Computed values

[DFT-HSE06] m-zirconium(IV) oxide, Zr-site Os (Os(Zr)), charge 0, spin 1, about C1 symmetry, nucleus: Zr with 7 O at 2.04 to 2.31 Å, 3.41 Å from the atom with the most spin (remark: hardly checked against measurements for such a metal; the isotropic part is numerically unsure by about 3 MHz; the isotropic part lacks core polarization): a_iso(⁹¹Zr) = -6.32 MHz